r2SCAN+rVV10 predicts that LuPo3Sb [Pnma] has a bulk modulus B0 of 25 GPa.
DFT (r2SCAN) predicts that germanium phosphide [Fm-3m] has a bulk modulus B0 of 99 GPa.
r2SCAN+rVV10 gives Hf7O16Si [P1] a bulk modulus B0 of 190 GPa.
DFT (r2SCAN) predicts that CaDyLuTa2WN6 [C2221] has a bulk modulus B0 of 264 GPa.
DFT (r2SCAN) gives Cu9Si2Zn2 [I-43m] a bulk modulus B0 of 152 GPa.
r2SCAN+rVV10 gives Pb3Sn [P63/mmc] a bulk modulus B0 of 49 GPa.
r2SCAN+rVV10 predicts that MgVS2 [P4/mmm] has a bulk modulus B0 of 90 GPa.
DFT (r2SCAN) predicts that SSe2 [P21/c] has a bulk modulus B0 of 12 GPa.
DFT (PBEsol) gives Cu2GeMgO4 [P2/m] a bulk modulus B0 of 149 GPa.
DFT (r2SCAN) predicts that Al4Au4Ba3O10Sr3 [R3] has a bulk modulus B0 of 80 GPa.
DFT (r2SCAN) gives BeFeMnTi [F-43m] a bulk modulus B0 of 153 GPa.
DFT (r2SCAN) predicts that B4NbTa [P6/mmm] has a bulk modulus B0 of 306 GPa.
DFT (r2SCAN) predicts that Ac4AsS3 [R-3m] has a bulk modulus B0 of 73 GPa.
DFT (r2SCAN) gives C2IrW3 [P-6m2] a bulk modulus B0 of 374 GPa.
r2SCAN+U predicts that scheelite-type lead tungstate [I41/a] has a bulk modulus B0 of 76 GPa. When it is measured, the bulk modulus is 67 GPa.
DFT (r2SCAN) gives Fe2TiSb [Fm-3m] a bulk modulus B0 of 151 GPa.
r2SCAN+rVV10 gives lead hafnate [R3c] a bulk modulus B0 of 118 GPa. When PbHfO3 (orthorhombic perovskite, Pbam) is measured, the bulk modulus is 142 GPa.
DFT (r2SCAN) gives Bi2Cs4HfTe2Zn [Pccm] a bulk modulus B0 of 15 GPa.
DFT (r2SCAN) predicts that CaHfO7Si2 [C2] has a bulk modulus B0 of 152 GPa.
DFT (PBEsol) predicts that Ag4Cd7La [I41/a] has a bulk modulus B0 of 80 GPa.
DFT (r2SCAN) predicts that barium antimonate [P-31m] has a bulk modulus B0 of 97 GPa.
r2SCAN+rVV10 gives Ba3P6Si4 [P21/m] a bulk modulus B0 of 58 GPa.
DFT (r2SCAN) gives Co7CuFe8 [Pm-3m] a bulk modulus B0 of 196 GPa.
DFT (r2SCAN) gives Th3Ge2 [P4/mbm] a bulk modulus B0 of 86 GPa.